Q: What does PBE+D3(BJ) give for a neutral sulfur vacancy (VS) (site 4 of 4) in NbWMo2S8 (space group Pmm2) (calculated in a cell of 24 atoms)?
A: The mean radial shift ⟨Δr⟩ of the defect's first neighbours (negative if inward) is -0.052 Å and the largest host-atom relaxation distance is 0.092 Å.

Q: What does GGA-PBE give for a neutral In vacancy in AgInTe2 (space group R3m) (28-atom cell)?
A: The mean radial shift ⟨Δr⟩ of the defect's first neighbours (negative if inward) is -0.161 Å and the largest host-atom relaxation distance is 0.343 Å.